When tetragonal InAl4N2As3 in I-4m2 (using the GaAl4N2As3 cell parameters) is calculated with r2SCAN meta-GGA, the lowest optical-branch frequency at the BZ center (negative for an imaginary mode) is 41.92 1/cm.

When ZnIn2O4 in R3m is calculated with r2SCAN+D3(BJ), the lowest optical-branch frequency at the BZ center (negative for an imaginary mode) is 75.99 1/cm.